First-principles data

## vacuum-separated ZrO<sub>2</sub> (100) slab containing 6 cation planes and constructed from the nonpolar orthorhombic structure (space group Pbcn), indexed on a 5.0 × 5.6 × 5.2 Å cell, in-plane lattice relaxed, with areas as cut, bare
HSE06 on r²SCAN+rVV10 geometries results
remark: not checked against measurements
energy of the crystal that it was cut from relative to the bulk monoclinic (P21/c) phase: 112.1 meV per cation

## vacuum-separated Hf<sub>0.5</sub>Zr<sub>0.5</sub>O<sub>2</sub> (111) slab containing 3 cation planes and constructed from the nonpolar orthorhombic structure (space group Pbcn), indexed on a 4.9 × 5.7 × 5.2 Å cell, Hf and Zr in alternate planes, bare
HSE06 on r²SCAN+rVV10 geometries results
remark: not checked against measurements
energy of the crystal that it was cut from relative to the bulk monoclinic (P21/c) phase: 84.1 meV per cation

## free-standing (011) slab of polar orthorhombic (Pca21) HfO<sub>2</sub> with 8 cation layers, polar axis c, bare, faces named by its polarization as cut
one-shot HSE06 on r²SCAN+rVV10 orbitals and geometries results
remark: not checked against measurements
energy of the crystal that it was cut from relative to the bulk monoclinic (P21/c) phase: 71.9 meV per cation